First-principles data

Measurements on CSi (phase not stated) find a hole mass of 1 m_e (mean value). At the optB88-vdW level, 8H-CSi shows a directionally averaged hole effective mass (harmonic mean) of 0.642 m₀.

According to SevenNet-0 (machine-learned potential), trigonal Al3Cu2 (No. 164) has a mean atomic volume of 15 Å³/atom.